Simulation summary

compound  space group  system  method  remark  result
Li3NiP2O8  C2/m  -  DFT-HSE06  -  sizes of the largest moments within atomic spheres (Ni) 2.21 μB; sizes of the largest moments within atomic spheres (O) 0.14 μB
film of lanthanum oxybromide (001) on CaAgP (10-10)  -  -  r²SCAN+rVV10 with HSE06 band edges  -  valence offset (film less substrate) -4.25 eV; conduction offset (film less substrate) 0.64 eV
Fe3VNb2  R-3m  -  r²SCAN+SOC  -  orbital moments (spins along c, Fe) 0.039 μB
NbLuO4  C2/m  at T = 600 K  DFT-r2SCAN  -  four phonon percent of heat carrying phonons scattering 21; tunnelling percent of conductivity 23
double perovskite IrPr2NaO6  -  193Ir Mössbauer spectrum  DFT-r2SCAN  -  quadrupole splitting (Ir) 4.43 mm/s; field gradient Vzz (Ir) 28.7 ×10²¹ V/m²; field gradient's asymmetry (Ir) 0.13
hexagonal perovskite Ru2ZnBa3O9  -  -  r²SCAN+SOC  -  orbital moments (spins along c, Ru) -0.012 μB; orbital moments (spins along a, Ru) -0.013 μB
ZrOsSi  Pnma  -  DFT-r2SCAN  -  field gradient Vzz (Os) -11.6 ×10²¹ V/m²; field gradient's asymmetry (Os) 0.83
B-terminated tantalum diboride (0001)/cadmium (0001) interface  -  -  r²SCAN+rVV10  -  work of adhesion (at most twice the metal's surface energy) 1.02 J/m²
niobium phosphide (001) deposited on indium antimonide (100)  -  -  r²SCAN+rVV10 with HSE06 band edges  this method failed a lab check: a barrier's change between two metals on one substrate  hole barrier 0.29 eV
Ba2Bi2O7  Imma  Bi on Ba's site, site 4a at 0 0 0, in equilibrium with the phases into which the crystal would decompose  r²SCAN with HSE06 band edges  further charges may be stable; Its formation energy is below zero at every Fermi level, so either the crystal takes up this defect in bulk, or a competing phase that would limit it isn't listed  formation energy with Fermi level in mid gap -0.97 eV
CsK2C2O6  C2/m  -  DFT-r2SCAN  -  Curie temperature 23 K; mean field temperature 146 K; Curie Weiss temperature 146 K; magnon bandwidth 672 meV; spin wave stiffness 108 meV Å²; exchange stiffness 0.21 pJ/m
VTaO4  I4_1md  -  GW (G0W0@r²SCAN)  -  calculated band gap 1.16 eV
ordered BeTe0.6Se0.4  I-4m2  conduction-band electrons  r²SCAN+SOC  -  highest power factor over relaxation time (with a coefficient of at least 100 microvolt per K, 900 K) 38 ×10¹⁰ W/(m K² s)
Zr2AuGe2  P4/mbm  -  DFT-r2SCAN  -  quadrupole coupling size (Au) 110 MHz; highest NQR line (Au) 54.8 MHz
PtNiCo  P2_1/m  -  DFT-r2SCAN  -  field gradient Vzz (Co) 1.03 ×10²¹ V/m²; field gradient's asymmetry (Co) 0.83; highest NQR line (Co) 2.07 MHz; field gradient's asymmetry (Ni) 0.21
MgBaP  P4/nmm  -  r²SCAN+rVV10  -  plasma frequency 1.72 eV; rms Fermi velocity 3.38 ×10⁵ m/s; resistivity times mean free path 59.8 ×10⁻¹⁶ Ω m²; lowest plasma frequency 1.71 eV; highest plasma frequency 1.72 eV; resistivity times mean free path along best axis 56.6 ×10⁻¹⁶ Ω m²
Hf2TaFe  P4/mmm  -  DFT-r2SCAN  -  magnon bandwidth 353 meV
gamma-GaSe  R3m  Se vacancy defect, crystallographic site 3a located at 0, 0, 0.48  DD-RSH-CAM  further charges may be stable  transition level above valence band (0/-1) 1.44 eV; transition level below conduction band (0/-1) 0.71 eV; transition level above valence band (-1/-2) 1.71 eV; transition level below conduction band (-1/-2) 0.43 eV
LaY2Sb2  P4/mbm  121Sb Mössbauer spectrum  r²SCAN+rVV10  -  isomer shift against InSb (Sb) 1.34 mm/s; quadrupole coupling (Sb) 2.93 mm/s; field gradient Vzz (Sb) -6.68 ×10²¹ V/m²; field gradient's asymmetry (Sb) 0.84
film of Bi2OS2 (001) on Cu2ZnGeTe4 (001)  -  -  r²SCAN+rVV10 with HSE06 band edges  -  valence offset (film less substrate) -0.41 eV; conduction offset (film less substrate) -0.07 eV
C9H9N3O5  P-1  -  r²SCAN+rVV10 shifted to the HSE06 gap  -  onset of direct absorption at 10 per μm 4.39 eV
Cr2Ti3Si3  P6_3/mcm  -  r²SCAN+SOC  -  orbital moments (spins along c, Cr) -0.001 μB; orbital moments (spins along a, Cr) -0.004 μB
GaCr4C2P  P-6m2  -  r²SCAN+SOC  -  magnetic anisotropy constant 0.15 MJ/m³; magnetic anisotropy energy 0.022 meV per magnetic atom
Ga3MnY3Ge2  P-62m  -  r²SCAN+SOC  -  orbital moments (spins along c, Mn) 0.007 μB; orbital moments (spins along a, Mn) 0.014 μB
AuPt2Pd5  C2/m  -  DFT-r2SCAN  -  field gradient Vzz (Pt) -0.91 ×10²¹ V/m²; field gradient's asymmetry (Pt) 0.20; field gradient Vzz (Au) -6.85 ×10²¹ V/m²; field gradient's asymmetry (Au) 0.04; quadrupole coupling size (Au) 90.6 MHz; highest NQR line (Au) 45.3 MHz
Fr2KC2O6  C2/m  -  DFT-r2SCAN  -  mean field temperature 135 K; Curie Weiss temperature 135 K; magnon bandwidth 624 meV; spin wave stiffness 83 meV Å²; exchange stiffness 0.16 pJ/m
I4/mmm Bi2O2Te(101) on F-43m AlP(110)  -  -  r²SCAN+rVV10 with HSE06 band edges  -  conduction offset (film less substrate) -1.48 eV
AuRu5Y6  Immm  197Au Mössbauer spectrum  DFT-r2SCAN  -  quadrupole splitting (Au) 0.63 mm/s; field gradient Vzz (Au) 5.92 ×10²¹ V/m²; field gradient's asymmetry (Au) 0.02
Pr3Ir4Ge13  Pm-3n  -  DFT-r2SCAN  -  field gradient Vzz (Ir) 9.52 ×10²¹ V/m²; field gradient's asymmetry (Ir) 0.00; quadrupole coupling size (Ir) 188 MHz; highest NQR line (Ir) 93.9 MHz
CoBaS2  P2_1/m  -  DFT-r2SCAN  -  Curie Weiss temperature -614 K
CrAcPoO6  P-31c  -  r²SCAN+SOC  -  magnetic anisotropy constant 0.11 MJ/m³; magnetic anisotropy energy 0.088 meV per magnetic atom
CuO2F2  C2/m  -  r²SCAN+rVV10  -  magnetisation 0.18 T